Computed values

vacancy-containing ZrO2, antipolar o-phase (Pbca), 1.56% of O lattice sites unoccupied without compensation (Zr32O63 cell, energetically most favorable orientation of this phase when held to the polar phase's (111) plane at -2% equibiaxial strain) was studied in r2SCAN+rVV10, where its average Bader charge of Zr equals 2.65 e and its average Bader charge of O equals -1.34 e.
an As dangling bond backed by one each of Al, Ga and In, with an O atom added, near the interface of Al2O3 on As-terminated In0.5Ga0.5As(001) (0.8 Å into In0.5Ga0.5As from its As-terminated (001) underside, which forms interface 2 with Al2O3) was studied in DFT-HSE06 (remark: one site in one model; the site was built around H, so may be tight; a lower structure may be missing; the passivant also bonds to other atoms; not checked against measurements), where its energy required to remove the O atom to a free neutral atom at fixed defect charge -1 equals 5.88 eV and its E_bind(O) (isolated-atom reference, exothermic positive, EF = E_CBM of In0.5Ga0.5As) equals 5.88 eV.
Within DFT-PBEsol, the Pd solute atom at the (111) surface of Cu (Fm-3m) (unreconstructed vicinal (332) surface, close-packed B-type steps (triangular microfacet), terrace width 11.7 Å, one Pd per 7.6 Å of step length, relative to Pd substituting for a surface Cu atom at the terrace center) (remark: not checked against measurements) is found to have a site energy for substitution of a step-edge Cu atom of 0.08 eV, a substitutional site energy at a surface-layer Cu position at the step bottom of 0.02 eV, an E_site (solute adatom attached to the step, μ_Cu = E_bulk per atom) of 0.59 eV and a relative energy of the adatom-on-terrace configuration (additional Cu atom taken at the bulk energy per atom) of 1.44 eV.
Within rev-vdW-DF2//r2SCAN+rVV10, the etch step (*O)4Si + HF(g) → (*O)3SiF + *OH (HF breaking the Si-O back bond) on bare α-quartz SiO2(0001), closed by siloxane bridges (surface unit cell of 1.44 nm²) (remark: not checked against measurements) is found to have a reaction energy ΔE = E(product) − E(separated reactants), most favorable site found of -1.04 eV.
Within r2SCAN+rVV10, the band of the C-C stretch of CH3 bonded to C (mixed with the rock of CH3 bonded to C; the 3rd highest in wavenumber of 3 such; one mode per cell) at the reacting site after the step O-H* + Hf(NEtMe)4 → O-Hf(NEtMe)3* + HNEtMe on OH/H-terminated Ge(100)-(2×1) (one of each per dimer, all OH on the same side of the dimer row) (1.3 nm² supercell) (remark: the product may have lower forms) is found to have a ⟨d⟩ of the stretching bonds of 1.519 Å, an interatomic force constant along the bond axis, from the Cartesian Hessian of 18.8 eV/Å² and a contribution of the assigned motion to the band of 20 %.
The Te-Bi pair (TeSi–BiSi) in c-Si (charge 0, spin 1/2, about C3v symmetry, nucleus: Si with 4 Si at 2.35 to 2.36 Å, 5.72 Å from the atom with the most spin, mean of 6 alike) was studied in PBEsol on HSE06 geometries (remark: probably depends on the cell's size), where its spin density integrated over the atom's Voronoi cell equals 0.006 electrons.
The P interstitial (P_i) in orthorhombic Sb2S3 was studied in DFT-HSE06 (remark: a lower state may be missing; an unsure finite-size correction; this method missed its lab check), where its (5+/3+) charge transition level above the VBM equals 0.67 eV and its (5+/3+) charge transition level below the CBM equals 1.17 eV.
Within PBEsol on HSE06 geometries, the S-O pair (SN–ON) in w-AlN (charge +1, spin 1/2, about C1 symmetry, nucleus: S with 4 Al at 2.21 to 2.28 Å, part of the defect, 2.28 Å from the atom with the most spin) (remark: this charge is never the stable one) is found to have a quadrupole coupling constant (QCC) eQV_zz/h for sulfur-33 of -1.29 MHz and a spin density integrated over the atom's Voronoi cell of 0.000 electrons.
an unsupported 6-cation-layer slab model of the rutile (P42/mnm) TiO2 (110) surface (2×1, no adsorbates, 1 Ta_Ti + 1 N_O / 38 Å², dopants in cation layer 2 counted from the surface) was studied in r2SCAN+rVV10 (remark: this method missed its lab check), where its E_seg (vs. film center, < 0 favorable) equals -0.123 eV per Ta.
The Ag interstitial (Ag_i) in distorted-rutile NbO2 (I41/a) was studied in DFT-HSE06 (remark: this charge state isn't settled), where its shortest Ag–O bond length, q = +3 equals 2.14 Å, its shortest Ag–O bond length, q = +1 equals 2.12 Å and its shortest Ag–O bond length, q = -1 equals 2.15 Å.
Within r2SCAN+rVV10, an N atom (bonded to H and 2 C, and to Rh of the surface) of intact adsorbed HNEtMe on clean Rh(111) (1.01 nm⁻² coverage) is found to have a d_N-H of 1.02 Å, a shortest N–C bond length of 1.47 Å, a length of the longest nitrogen–carbon bond of 1.49 Å, an adsorbate–surface N–Rh bond length of 2.16 Å and a height along the surface normal, measured from the adsorbate-free slab's topmost heavy atom of 2.3 Å.
Within harmonic transition-state theory on optB88-vdW//rev-vdW-DF2, CH3N(C)CHCNC(ads) → CH3N(C)CHC(ads) + CN(ads) on Co(0001) (remark: the same calculation in rev-vdW-DF2 missed its lab check on barriers) is found to have a log10 of the forward rate constant in s⁻¹ at 200 °C of 8.1, a log10 of the forward rate constant in s⁻¹ at 300 °C of 9.1, a log10 of the forward rate constant in s⁻¹ at 400 °C of 9.7 and a log10 of the reverse rate coefficient in s⁻¹ per surface site at 300 °C, for unit coverages of the reacting species of 4.9.